Calculated properties

- CpHf(NMe2)3 + clean Ir(111) adsorption system, associative (non-dissociative) adsorption at 0.98 nm⁻²: r²SCAN+rVV10 (remark: partly dissociated, with a bond stretched by over 18%) distortion energy of the surface on adsorption 0.62 eV, adsorbate preparation energy 8.31 eV, interaction energy between the distorted adsorbate and distorted surface -12.17 eV
- β-gallia, Li–Zn defect pair (Li(i)–Zn(Ga)), charge +1, spin 1/2, on the Ga site with 4 O at a mean 1.84 Å, about C1 symmetry, nucleus: Ga with 4 O at 1.82 to 1.88 Å, 3.12 Å from the atom with the most spin: PBEsol on HSE06 geometries e²qQ/h for ⁶⁹Ga 21.1 MHz, ∫(ρ↑ − ρ↓) dV over the atom's Voronoi cell -0.002 electrons
- vapor-phase conversion of ZrF4 to Zr(N(CH3)2)F3 by protonolysis with HN(CH3)2 (byproduct HF): ωB97M-V//ωB97X-D3(BJ) Eckart tunnelling factor κ at 100 °C for the highest TS 1, Eckart tunnelling factor κ at 200 °C for the highest TS 1, Eckart tunnelling factor κ at 300 °C for the highest TS 1, Eckart tunnelling factor κ at 400 °C for the highest TS 1
- amorphous In-Ga-Zn oxide (In:Ga:Zn = 3:1:1), Ga atom (bonded to 4 O; 3.53 Å from the defect) at an O vacancy (charge 0; the missing O was bonded to 2 In and 1 Ga; nearest metals In at 1.4 Å, Ga at 1.8 Å, In at 2.9 Å, In at 3.3 Å and Zn at 3.5 Å): LAK on r²SCAN geometries (remark: such values missed their lab check; a learned potential made the glass; includes a lasting rearrangement of the glass) ⁷¹Ga quadrupolar coupling constant C_Q -14.9 MHz
- HfZrO4 in Pc, La on Zr's site next to W on Hf's site, polar orthorhombic phase, Hf and Zr in alternate (001) planes, charge -1, spin 1, about C1 symmetry: HSE06 hybrid DFT total spin population on the Hf atoms 0.02 electrons, total spin population on the La atoms 0.01 electrons, total spin population on the O atoms 0.42 electrons, total spin population on the W atoms 1.50 electrons, total spin population on the Zr atoms 0.05 electrons
- GaN:Pb (P6₃mc) with [Pb] = 6.1×10²⁰ cm⁻³ (1.39% of Ga sites), neutral dopants on a regular lattice, r2SCAN cell of the dopant-free crystal, SOC off: LAK on r²SCAN geometries (remark: not checked against measurements) computed average majority-spin Pb s-level energy in the gap above the valence-band edge 2.00 eV, computed minimum energy of the majority-spin Pb s impurity band in the band gap, measured from the valence-band edge 1.83 eV, computed top of the spin-majority Pb s states within the gap relative to the valence band maximum 2.04 eV, occupation of the in-gap Pb s level in the majority-spin channel 100 %, Pb weight of the majority-spin Pb s gap level 31 %
- alpha-quartz silicon dioxide in P3221, vacancy–C defect pair (V(O)–C(Si)), overall spin moment 0 μB when the defect charge is +2, 1 μB when it is +1, metastable arrangement when it is +1: r2SCAN meta-GGA (remark: one charge is never the lowest (negative U); an unsure charge correction) configuration coordinate displacement ΔQ for the +2/+1 transition 2.60 amu^½ Å, largest single-atom relaxation between charge states +2 and +1 0.39 Å
- clean (0001) surface of hexagonal La2O3, I atom (bonded to 3 La of the surface) of reacted SiH2I2 (split into H2ISi (on La and O) and I (on La)), adsorbed at an areal density of 0.83/nm²: HSE06 ΔSCF on r²SCAN+rVV10 geometries (remark: not checked against measurements; other products may be lower; a little less sure, as it converged slowly) I 3d5/2 binding energy shift relative to I bonded to Si in gas-phase SiH2I2 -3.15 eV
- wurtzite zinc(II) oxide in P63mc, Li–Ag defect pair (Li(Zn)–Ag(Zn)), ground-state configuration in each charge state: r2SCAN meta-GGA (remark: not checked against measurements) relaxation volume of the defect with charge 0 2.7 Å3, dE_f/dε for biaxial strain in the (001) plane, tension positive, q = 0 -44 meV/%, strain derivative of the defect formation energy for uniaxial stress along [100] (tensile strain positive), charge state 0, minimum over defect orientations -26 meV/%, strain derivative of the defect formation energy for uniaxial stress along [100] (tensile strain positive), charge state 0, maximum over defect orientations -4 meV/%
- rutile titania, Cu incorporated on the Ti sublattice (Cu(Ti)): DD-RSH-CAM (remark: this method missed its lab check) most positive thermodynamically stable charge state 1 e
- gas-phase dissociative electron attachment e⁻ + Nb(tBu)Cl4 → Nb(tBu)Cl3⁻ (rearranged) + Cl: ωB97M-V//ωB97X-D3(BJ) (remark: not checked against measurements) minimum energy thermochemically required for the reaction at 0 K 0.73 eV
- Aurivillius-phase SBT in Cmc21, Ce incorporated on the Sr sublattice (Ce(Sr)): DD-RSH-CAM (remark: a further charge may be stable; not checked against measurements) most positive thermodynamically stable charge state 2 e, minimum stable charge q_min 0.00 e
- Al8Mo3 in C2/m, off-center Cl on Al's site, the 4i Al site whose nearest neighbor is Al at 2.65 Å, cell with β = 101°: RPBE (remark: not checked against measurements) formation energy relative to the most stable Cl site in the extreme Al-rich limit, where a native defect has zero formation energy 2.89 eV, formation energy relative to the most stable Cl site in the extreme Mo-rich limit, where a native defect has zero formation energy 0.52 eV, relative formation energy of Cl (most stable site = 0) at chemical potentials midway between the two limits 1.26 eV
- indium zinc oxide (amorphous, 1 In per 2 Zn), O atom (of a hydroxyl; neighbours Zn at 1.95 Å (which has 4 O), Zn at 1.97 Å (4 O), Zn at 2.03 Å (4 O); H at 1.028 Å; 1.03 Å from the defect) at interstitial H (charge +1; as a hydroxyl; nearest metals Zn at 2.3 Å, Zn at 2.4 Å, Zn at 2.6 Å, Zn at 2.6 Å and Zn at 2.6 Å), 1 eV broadening, energies calibrated against the measured ZnO peak: r²SCAN with half a core hole (remark: not checked against measurements; a learned potential made the glass) O K-edge XAS peak cross-section (1st of 2 peaks) 1.02 Mb, σ_peak (O K-edge, 2nd of 2 peaks) 1.28 Mb
- bare Cu(111) slab, intact adsorbed (3-aminopropyl)triethoxysilane, adsorbed at an areal density of 0.67/nm²: r²SCAN on r²SCAN+rVV10 geometries adsorbate-modified work function 3.85 eV
- monoclinic HfO2(010) sandwiched between TiN(001) electrodes, O vacancy (2.2 Å into the monoclinic HfO2(010) from the electrode's outer plane; nearest its centre are Ti at 2.3 Å, Hf at 2.3 Å and Hf at 2.3 Å) in a stack: PBEsol on r²SCAN geometries (remark: atoms' shifts narrowly missed their lab check; one small model of the interface; the stack has a lower, rebuilt form) initial-state shift in the 2p binding energy of one titanium atom caused by the defect centered 2.3 Å away -0.24 eV, defect-induced Hf 4f core-level binding energy shift (initial-state approximation, mean of 3 atoms at 2.3 Å from the defect centre) -0.10 eV, initial-state shift in the 4f binding energy of one hafnium atom caused by the defect centered 2.5 Å away -0.13 eV, initial-state O 1s core-electron binding energy shift (ΔCEBE) induced by the defect on one atom lying 2.7 Å from its centre, the lower in value of 2 classes at that radius 0.00 eV, initial-state O 1s core-level shift (CLS) in binding energy due to the defect for a single atom at 2.7 Å from its centre (higher in value of 2 inequivalent sites there) 0.07 eV, defect-induced O 1s core-level binding energy shift (initial-state approximation, mean of 2 atoms at 2.8 Å from the defect centre) 0.04 eV
- amorphous multicomponent oxide with In, Ga and Zn cations in a mole ratio of 2:1:3, O atom (bonded to 2 In and 1 Zn; 3.29 Å from the defect) at an O vacancy holding two H (charge +2; as one H on metal and a hydroxyl; the missing O was bonded to 4 In; nearest metals In at 2.2 Å, In at 2.2 Å, In at 2.5 Å, Zn at 3.0 Å and In at 3.1 Å): r2SCAN meta-GGA (remark: not checked against measurements; a learned potential made the glass; includes a lasting rearrangement of the glass; without the cell's charged background, about 0.2 eV higher per unit of positive charge; with the core hole its sign may differ) O 1s binding energy shift without final-state effects, relative to the O average in the defect-free film -0.33 eV, defect-induced initial-state shift in the O 1s binding energy of the same atom 0.12 eV
- reaction Pt(CO)3(g) + e⁻ → Pt(CO)2(g) + CO⁺(g) + 2e⁻: CCSD(T)//ωB97X-D3(BJ) (remark: not checked against measurements) minimum energy thermochemically required for the reaction at 0 K 14.78 eV
- SiO2 on polar-face GaN, Ga atom (bonded to 1 O at 1.79 Å and 2 N at 1.84 to 1.85 Å; bonded to the added O; 0.9 Å into the GaN from the interface at the Ga face (0001) of GaN) at a Ga dangling bond (backed by three N) with added O (charge +1; 0.3 Å into the GaN from the interface at the Ga face (0001) of GaN) in a stack: HSE06 hybrid DFT (remark: one small model of the interface) ground-state IAO charge of Ga 1.03 e
- amorphous multicomponent oxide with In, Ga and Zn cations in a mole ratio of 1:4:1, In atom (bonded to 6 O; 3.01 Å from the defect) at interstitial H (charge -1; as a hydroxyl; nearest metals Ga at 2.4 Å, Ga at 2.6 Å, Zn at 2.7 Å, Ga at 2.8 Å and In at 3.0 Å): r2SCAN meta-GGA (remark: not checked against measurements; a learned potential made the glass; it may ionize in a larger cell; metals trap two of the electrons, and in HSE06 such forms are almost never as stable as charge +1; without the cell's charged background, about 0.2 eV higher per unit of positive charge; with the core hole its sign may differ) In 1s binding energy shift without final-state effects, relative to the In average in the defect-free film 0.25 eV, defect-induced initial-state shift in the In 1s binding energy of the same atom 0.11 eV
- bare m-HfO2(-111) surface, one impact of a neutral 25 eV Ar atom, θ = 75°, impact parameters 1.67 Å to Hf at 0.9 Å below the top and 1.94 Å to O at 0.4 Å below the top, T = 0 K, depth z positive into the slab from the highest host atom, z < 0 above it: r²SCAN molecular dynamics (remark: one trajectory, not a mean) distance from the impinging particle to its closest neighbor after 1.2 fs of simulation time 3.78 Å, distance from the impinging particle to its closest neighbor after 7.1 fs of simulation time 3.71 Å, distance from the impinging particle to its closest neighbor after 13 fs of simulation time 3.43 Å, distance from the impinging particle to its closest neighbor after 18.9 fs of simulation time 3.10 Å, distance from the impinging particle to its closest neighbor after 24.8 fs of simulation time 2.89 Å, distance from the impinging particle to its closest neighbor after 30.7 fs of simulation time 2.82 Å
- zinc blende ZnO doped with Y on 12.5% of cation sites, charge-compensated by cation vacancies on 6.25% of cation sites, fully relaxed, single Zn39Y6O48 SQS: r²SCAN+rVV10 (remark: not checked against measurements) total energy difference with respect to the wurtzite phase 11.0 meV per formula unit
- diffusion of Cl along a Σ9 (221)[1-10] symmetrical tilt grain boundary in body-centred cubic Mo: r2SCAN meta-GGA (remark: this method missed its lab check) total activation energy for diffusion along [1-10] 1.94 eV, total activation energy for diffusion along [11-4] 2.18 eV, activation energy in the easiest direction minus the bulk value -1.13 eV, activation energy in the easiest direction minus the bulk value, plus the segregation energy -3.54 eV
- wurtzite gallium(III) nitride, Ir incorporated on the Ga sublattice (Ir(Ga)), charge 0, spin 1, about Cs symmetry, nucleus: Ga with 4 N at 1.94 to 1.96 Å, 3.22 Å from the atom with the most spin, mean of 2 alike: DD-PBE0 on HSE06 geometries e²qQ/h for ⁶⁹Ga 5.20 MHz, ∫(ρ↑ − ρ↓) dV over the atom's Voronoi cell 0.009 electrons
- alpha-aluminium oxide, Co incorporated on the Al sublattice (Co(Al)), charge -1, spin 3/2, about C3 symmetry, nucleus: Co with 6 O at 1.97 to 2.14 Å, part of the defect and with the most spin: HSE06 hybrid DFT (remark: transition-metal guests' couplings missed their lab check; the orbital term is left out, and may be large) ⁵⁹Co isotropic hyperfine parameter a -161 MHz, axial hyperfine interaction constant b for Co-59 (A∥ = a + 2b) 24.1 MHz
- third transition state in the aqueous cleavage of the Si-Si bond of Si(OH)3-Si(SiH3)2GeH3 (a cluster model of SiGe) by HF2⁻, 3 further explicit waters, etchant at 1 mol/L, associative path; at this point: H transfer: ωB97M-V/SMD//B3LYP-D4 IAO partial charge of the central Si 1.99 e, leaving Si atom charge (IAO) -0.33 e
- indium gallium oxide (amorphous, 2 In per 1 Ga), O atom (bonded to 2 In and 1 Ga; 2.51 Å from the defect) at interstitial H (charge +1; as a hydroxyl; nearest metals Ga at 2.4 Å, In at 2.6 Å, Ga at 2.9 Å, In at 2.9 Å and In at 3.1 Å): r2SCAN meta-GGA (remark: not checked against measurements; a learned potential made the glass; without the cell's charged background, about 0.2 eV higher per unit of positive charge; with the core hole its sign may differ) O 1s binding energy shift without final-state effects, relative to the O average in the defect-free film 0.13 eV, defect-induced initial-state shift in the O 1s binding energy of the same atom 0.14 eV
- cubic ruthenium monosilicide in Pm-3m, under uniaxial strain perpendicular to (111), in-plane lattice parameters fixed: r2SCAN meta-GGA (remark: past the first instability in r2SCAN) separation of the ruthenium–silicon neighbours most extended by the load at 45% applied tensile strain 3.658 Å, separation of the ruthenium–silicon neighbours most extended by the load at 48% applied tensile strain 3.734 Å, separation of the ruthenium–silicon neighbours most extended by the load at 51% applied tensile strain 3.810 Å, separation of the ruthenium–silicon neighbours most extended by the load at 54% applied tensile strain 3.885 Å, separation of the ruthenium–silicon neighbours most extended by the load at 57% applied tensile strain 3.961 Å, separation of the ruthenium–silicon neighbours most extended by the load at 60% applied tensile strain 4.037 Å
- the aqueous cleavage of the Si-N bond of SiF2-NH in the ring SiF2NH(SiH2NH) (a cluster model of silicon nitride) by HF with H3O⁺, 3 further explicit waters, etchant at 1 mol/L, its parts already together, an alternative to the lowest path found, associative path: DLPNO-CCSD(T)/CBS//B3LYP-D4 plus ωB97M-V/SMD solvation (remark: this method missed its lab check; a structure keeps a stray imaginary mode; ωB97M-V's Si-N barriers are far below those from measured etch rates) Gibbs free energy barrier at 25 °C (largest rise from the reactants or any preceding minimum) 33.2 kJ/mol
- GeSe in non-crystalline form, reaction Ge-Ge + HCl → Ge-Cl + H-Ge of one molecule with one Ge-Ge bond, at one 2.47 Å bond picked as typical, with the attacked Ge bonded to 2 Se and 2 Ge, and the leaving Ge to 2 Se and 2 Ge at angles of 91°, 102° and 151° to the bond, before the molecule comes: r²SCAN+rVV10 (remark: a learned potential made the glass) net charge on the attacked Ge by Bader partitioning 0.53 e, net Bader charge on the departing Ge 0.52 e
- amorphous multicomponent oxide with In, Ga and Zn cations in a mole ratio of 2:1:2, O atom (bonded to 3 In and 1 Ga; 2.98 Å from the defect) at interstitial H (charge -1; as H on metal; nearest metals Zn at 1.6 Å, Ga at 1.8 Å, In at 2.8 Å, In at 3.1 Å and In at 3.3 Å): LAK on r²SCAN geometries (remark: such values missed their lab check; a learned potential made the glass; usually not the lowest form at this charge) ¹⁷O quadrupole coupling C_Q (eQV_zz/h) 4.03 MHz
- wurtzite GaN with Ca on 18.8% of the cation sites and compensating vacancies on 6.25% of the N sites, stress-free, one quasi-random Ga39Ca9N45 cell, single domain: r²SCAN+rVV10 (remark: not checked against measurements) stiffness matrix element C11 234 GPa, stiffness matrix element C12 105 GPa, stiffness matrix element C13 85 GPa, stiffness matrix element C33 239 GPa, stiffness matrix element C44 63 GPa